Computed values

MgZn$_{2}$O$_{3}$ [#20], (110)-oriented surface, 12.9 Å film
functional: DFT (PBEsol)
conduction band minimum below the vacuum level: 4.78 eV

Ni$_{2}$Al$_{5}$, (001)-cut slab, about 10 Å thick
functional: HISS
density of states N(E) averaged over approximately E$_{F}$ ± 0.2 eV: 0.275 states/eV per atom

AlB$_{6}$N$_{4}$P$_{3}$ [#160], Si-for-P substitution ($\mathrm{Si_{P}}$) (site 2 of 3), 16.7% Si
functional: GFN1-xTB (tight binding)
calculated E$_{LUMO}$ − E$_{HOMO}$: 0.000 eV

Ge3Si2C3 [Fmm2], neutral Ge-on-C antisite (site 2 of 2), 40-atom cell
functional: HSE06 hybrid DFT
mean outward displacement of first-shell atoms from the defect site: 0.306 Å
largest host-atom relaxation distance: 0.329 Å

WPt [#38], Pd-for-Pt substitution ($\mathrm{Pd_{Pt}}$) (next to 4 Pt and 8 W), 1 in 18
functional: r2SCAN meta-GGA
lattice parameter along the a axis: 4.487 Å
length of lattice vector b: 8.467 Å
unit-cell edge length c: 4.845 Å
average distance from the dopant site to its 12 nearest neighbors: 2.799 Å
change in cell volume per atom: -0.059 %

ScInW$_{2}$O$_{8}$ [#164]
functional: LDA+U
volume per atom: 16.7 A^3/atom

L12 Fe$_{3}$Pt, vanadium-for-Fe substitution, 1 in 24
functional: mBEEF
remark: doubtful
density of states N(E) averaged over approximately E$_{F}$ ± 0.4 eV: 0.839 states/eV per atom
near-E$_{F}$ spin polarization: -67.51 %
total magnetization of the cell: 66.28 μ_B
maximum site-projected spin moment: 2.955 μ_B

Y$_{7}$Pt$_{2}$Se$_{2}$ [#44]
functional: DFT (PBEsol)
density of states N(E) averaged over approximately E$_{F}$ ± 0.4 eV: 0.842 states/eV per atom

ZrTeSe [Cm]
functional: DFT (PBEsol)
average distance from Te to its 6 nearest neighbors: 3.030 Å
average distance from Se to its 6 nearest neighbors: 2.969 Å

ZrCuGaS$_{3}$ [#63], neutral S-on-Cu antisite ($\mathrm{S_{Cu}}$), 36-atom cell, from the pure elements
functional: HSE06 hybrid DFT
remark: doubtful: it includes the strain energy of another functional's geometry
E$_{form}$: 2.24 eV

ScRu$_{3}$Sn$_{2}$ [#164], neutral Sc-on-Sn antisite ($\mathrm{Sc_{Sn}}$) (site 1 of 3), 36-atom cell, from the pure elements
functional: PET-MAD-S 1.6 (machine-learned potential)
E$_{form}$: 0.02 eV

La4YCu5 [P4/mmm]
functional: DFT (PBEsol)
volume per atom: 22.4 A^3/atom

TaIr$_{4}$Al$_{5}$ [#123], (101)-oriented surface, 8.7 Å film
functional: DFT (PBEsol)
surface energy per unit area: 2.82 J m-2

Hf4Se5Te3 [Pm], neutral Te interstitial, 24-atom cell
functional: N12-SX
calculated widest gap in the density of states around E$_{F}$: 0.585 eV
calculated E$_{LUMO}$ − E$_{HOMO}$: 0.585 eV

YNi$_{4}$GaAl$_{2}$ [#166]
functional: HISS
remark: doubtful: the average over energy may be far from the value at the Fermi level itself, and can even change the other way
density of states N(E) averaged over approximately E$_{F}$ ± 0.4 eV: 0.343 states/eV per atom

Ru$_{2}$Ir$_{3}$Co$_{2}$ [#12], (100)-oriented surface, 13.0 Å film
functional: r²SCAN+rVV10
vacuum work function: 4.84 eV